Simulation summary

hydrogen–vacancy complex (one H in V_O) in amorphous InGaZnO$_{4}$ quenched at a rate of 270 K ps⁻¹
functional: HSE06 (relaxed in HSE06)
remark: a learned potential made the glass; not checked against measurements; in r2SCAN it would probably ionise first at some sites
standard deviation among sites of the lowest single-hop barrier for hydrogen hopping from a metal to a hydroxyl, charge state +1: 0.27 eV
site-to-site standard deviation of the lowest H hopping barrier, metal-to-metal hops, q = +1: 0.56 eV